Crystal, Space group, System, Functional, Remark, Result
defect stannite zinc indium selenide, "I-42m, tetragonal", -, r2SCAN+D3(BJ)-ATM, -, energy of formation -0.75 eV per atom
SnAu4Mg3, "Im-3m, cubic", -, HSE06, -, density of states within about 0.2 eV of the Fermi level 0.237 states/eV per atom
LaCaBa2Sb2, "P-4m2, tetragonal", -, r2SCAN-L, -, energy of formation -0.94 eV per atom
Sn3Sc3Sr2BaH3, "R32, rhombohedral", -, PBEsol, -, bulk modulus 48 GPa
Zr2TaAuN, P4/mmm, -, MACE-MPA-0 (machine-learned potential), -, lowest optical phonon at the zone centre (negative if imaginary) 68.37 cm⁻¹
CoSbS4, "C2/m, monoclinic", -, r2SCAN+rVV10, without LO-TO splitting, top optical phonon 383 cm⁻¹
Al3Ga2P4As, "Imm2, orthorhombic", -, r²SCAN, -, longest distance from As to its first shell of neighbours 2.431 Å
AlGa2InO6, "R-3, rhombohedral", 10 GPa, PET-OMat-S+D3(BJ) (machine-learned potential), -, volume 10.1 Å³ per atom